First-principles data

Crystal & System & Theory & Remark & Nuclear quadrupole coupling constant C_Q of ¹⁷O [MHz] \\
\hline
a-Ga$_2$O$_3$ & O atom (bonded to 2 Ga; to 3 Ga without the defect; 3.13 Å from the defect) at an O vacancy (charge 0; the missing O was bonded to 3 Ga; nearest metals Ga at 1.6 Å, Ga at 1.6 Å, Ga at 1.9 Å, Ga at 3.4 Å and Ga at 3.5 Å) & HSE06 on r²SCAN geometries & such values missed their lab check; a learned potential made the glass & -5.64 \\